Calculations on Mg2CdO3 (#164) with r2SCAN meta-GGA yield a density of 5.51 g/cm³, an energy above competing phases of 56 meV/atom and a cohesive energy of 4.52 eV/atom. With HSE06 hybrid DFT, we obtain for H3AsO3 (R3) a volume of 13.6 Å³ per atom. With DFT-LDA, we obtain for ScNbP (#62) a magnetic moment of 0.00 μB per atom. With r2SCAN+rVV10, we obtain for Li2Tl2SnTe4 (#42) a volume of 30.1 Å³ per atom. Calculations on the γ-Nb5Si3 (10-11) surface with r2SCAN+rVV10 yield a work function of 3.97 eV. With r2SCAN meta-GGA, we obtain for PbAu2F8 (#97) a shear modulus of 11 GPa and a Young's modulus of 30 GPa. Calculations on the Cd2In2O5 (11-20) surface (#160) with r2SCAN meta-GGA yield a surface energy of 0.90 J/m². Calculations on Co(H2PO2)Cl·H2O (Pbca) with r2SCAN meta-GGA yield a formation energy of -1.10 eV per atom. Calculations on the (001) surface of scheelite-type HfSiO4 (I41/a) with r2SCAN meta-GGA yield a surface energy of 1.19 J/m². Calculations on ScTi4N (#15) with r2SCAN meta-GGA yield a volume of 16.1 Å³ per atom. Calculations on neutral V(O) in SrBi2O4 (#12) (oxygen chemical potential at its upper limit) with r2SCAN+rVV10 yield a formation energy of 3.57 eV. Calculations on HfSnO4 (#65) with HSE06 with spin-orbit coupling yield a band gap with spin-orbit coupling in HSE06 of 4.20 eV, a spin splitting at the valence edge in HSE06 of 0.000 meV, a linear coefficient of the valence edge's spin splitting in HSE06 of 0.00 eV Å, a share of Rashba's pattern in the valence edge's spins in HSE06 of 0.00 %, a spin splitting at the conduction edge in HSE06 of 0.000 meV and a linear coefficient of the conduction edge's spin splitting in HSE06 of 0.00 eV Å. Calculations on the maricite-type AgMnVO4 (101) surface with r2SCAN+U yield an adsorption energy of H on an anion of -0.03 eV. Calculations on NaCaVO4 (#63) with r2SCAN meta-GGA yield a formation energy of -2.84 eV per atom. With the study of adsorption in BEEF-vdW (on RPBE's structures), we obtain for the Fe2Al3 (001) surface (#139) a spread of the adsorption energy of O over BEEF-vdW's ensemble of 0.33 eV, a spread of the adsorption energy of N over BEEF-vdW's ensemble of 0.28 eV and a spread of the adsorption energy of N less that of O over BEEF-vdW's ensemble of 0.28 eV. Calculations on L10 VIr with r2SCAN meta-GGA yield a density of 14.71 g/cm³, an energy above competing phases of 42 meV/atom, a cohesive energy of 6.44 eV/atom and a states at Fermi level of 0.78 per eV per atom.